Calculated properties

Within v2-sregTM, Ti2InN (space group P63/mmc) (-2.4% uniaxial strain along [1-100], other dimensions held) is found to have a theoretical band-gap energy of 0.00 eV. In experiments on unstrained Ti2InN (Cr2AlC type, P63/mmc), the band gap is 0 eV (a metal, no gap).
Within N12, cubic rhodium silicide (Rh₇Si) (space group No. 225) is found to have a ν (Hill average) of 0.283, a polycrystalline longitudinal elastic wave velocity vl of 6.240 km/s, a shear sound speed (polycrystalline) of 3.431 km/s and a Debye temperature derived from elastic moduli of 478.5 K.
monoclinic Hg₅Zn₃Se₄Te₄ (space group No. 8) was studied in PBEsol, where its V/N equals 29.1 Å³ per atom.
Within PBEsol, tetragonal Bi₂SmO₄Cl (space group No. 123) is found to have a ΔEf of -1.96 eV atom⁻¹.
Within LDA+SOC, a nanosheet of Al₂SeS (fixed Ga₂SeS cell) is found to have a valence band maximum below the vacuum level of 6.07 eV.
Sr3Rh7Cu2 (space group R-3m) was studied in PBEsol, where its ΔEf equals -0.13 eV atom⁻¹.
Within PBEsol, famatinite-type Cu₃AsSe₄ is found to have a V/N of 21.0 Å³ per atom.
Within HSE06, Mg2Sc2Pt3 (space group R-3m) (remark: doubtful: it includes the strain energy of another functional's geometry) is found to have a ΔEf of -1.13 eV atom⁻¹.